Calculated properties

Compound, Method, Remark, Result
PdSb2(111) [Pa-3] on a Bi(0001) [R-3m] substrate, r2SCAN+rVV10, the work of separation and contact potential missed their lab checks, W_sep 0.87 J/m^2; contact potential difference (CPD) 0.44 eV
P63/mmc Ta3AlC2(0001) on C2/m Ni3Sn4(100), r2SCAN+rVV10, -, W_sep 3.41 J/m^2; contact potential difference (CPD) 0.54 eV
Rh(111) in contact with ζ-Fe2N-type Mo2C(101), r2SCAN+rVV10, this method failed its lab check, "W_sep 4.36 J/m^2; effective work of adhesion min(W_sep, 2γ_metal) 4.36 J/m^2; contact angle 51 degrees"
Pb3O4(110) [Pbam] on a Si(111) [Fd-3m] substrate, r2SCAN+rVV10, -, W_sep 1.61 J/m^2; dipole-induced potential shift at the interface -0.60 eV
NbAs(001) [I4_1md] on a TiNiSn(110) [F-43m] substrate, r2SCAN+rVV10, this method failed a lab check: work of separation, W_sep 1.95 J/m^2
Pd(001) in contact with γ-LiAlO2-type LiAlO2(100), r2SCAN+rVV10, this method failed a lab check: a work of adhesion's change between two substrates, "W_sep 1.10 J/m^2; effective work of adhesion min(W_sep, 2γ_metal) 1.10 J/m^2; contact angle 118 degrees"
I41md TaP(001) on Fm-3m ScSe(100), r2SCAN+rVV10, the work of separation and contact potential missed their lab checks, W_sep 1.39 J/m^2; contact potential difference (CPD) 1.49 eV
Pbcm TlF(100) on I-42d SiO2(100), r2SCAN+rVV10, -, W_sep 0.15 J/m^2; d_min (film–substrate) 3.24 Å; dipole-induced potential shift at the interface 0.05 eV